First-principles data

When HgCdMg2Te4 [Cm] is calculated with DFT (PBEsol), the minimum first-shell coordination distance d_min of Te is 2.781 Å and the maximum first-shell Te–neighbour separation r_max is 2.833 Å.
We ran PBE+D3(BJ) on Sb4Se3Te3 [C2/m] and found that its minimum first-shell coordination distance d_min of Te is 2.972 Å and its maximum first-shell Te–neighbour separation r_max is 3.095 Å.
We ran r2SCAN meta-GGA on ordered GeSe0.5Te0.5 [Cm] and found that its minimum first-shell coordination distance d_min of Te is 2.779 Å and its maximum first-shell Te–neighbour separation r_max is 3.408 Å.
When ordered GeS0.5Te0.5 [Cm] is calculated with r2SCAN meta-GGA, the minimum first-shell coordination distance d_min of Te is 2.788 Å and the maximum first-shell Te–neighbour separation r_max is 3.325 Å.